Computed values

r2SCAN+rVV10 gives C9H11ClCu2O10 in Cmcm an energy above the convex hull of 138 meV/atom, an atomisation energy per atom of 4.75 eV/atom and a ρ of 1.97 g/cc.
r2SCAN meta-GGA gives VRu₂Ge in P4/mmm a 4p-projected electron count per Ge site in the occupied bands of 2.7 and a Ge 4p-band center vs. EF (occupied states) of -4.97 eV.